Simulation summary

Q: What does r2SCAN0 give for SeO2Cl2 (Fdd2)?
A: The theoretical energy gap is 4.99 eV.

Q: What does HSEsol give for LiCa2AgCl6 (R3) (at 1 GPa)?
A: The theoretical minimum direct band gap is 5.171 eV and the median optical transition energy E_med is 10.66 eV.

Task: estimate the vdW-DF2 result for Sn5Ge2Si3 (Imm2).
Answer: volume 31.2 A^3/atom

Q: What does PBEsol+SOC give for H4MnNBr3 (P63) (remark: not the ground state)?
A: The magnetic moment is 0.56 Bohr magnetons per atom.

Task: estimate the OFR2 result for PtCo2CuAl4 (R-3m) (remark: doubtful: it includes the strain energy of another functional's geometry).
Answer: formation enthalpy -0.57 eV/atom

Q: What does DFT-LDA give for MgTiO3 (R32) (R32-ordered, unlike-pair fraction 12%) (remark: doubtful: it includes the strain energy of another functional's geometry)?
A: The formation enthalpy is -3.12 eV/atom.
When MgTiO3 (trigonal, R-3) is measured, the formation enthalpy is -1572.6 kJ/mol, or -3.2598 eV/atom (298 K).

Task: estimate the HSE06 hybrid DFT result for fcc Al ([001]–[110] shear strain: +1.12%).
Answer: electronic density of states near the Fermi level (within about 0.2 eV) 0.348 states/eV per atom and Fermi velocity averaged over the Fermi surface 15.91 10⁵ m/s

Q: What does DFT (PBEsol) give for Sr3Fe2SnSe9 (P-3m1)?
A: The volume is 24.3 A^3/atom.